DFT results

Formula  System  Method  Remark  Result
hydroxylated monoclinic ZrO2(-111), with 4.5 bridging OH per nm²  surface Zr atom (bonded to 6 O; 1.8 Å below the adsorbate-free surface's top heavy atom) beside reacted HfCp(NMe2)3 (turned into C11H24HfN3 (with H from the slab, on O)), coverage 0.75 per nm²  r2SCAN ΔSCF on r2SCAN+rVV10 geometries  its lab check passed, but had no case like this; other products may be lower; less sure for a transition metal in a compound  initial-state Zr 3d5/2 chemical shift referenced to the substrate signal 0.04 eV
the gas-phase dissociative electron attachment e⁻ + MoO(NH2) → Mo(NH2) + O⁻  -  r2SCAN-D4//ωB97X-D3(BJ)  not checked against measurements; a structure keeps a stray imaginary mode  0 K thermochemical limit for the reaction 5.14 eV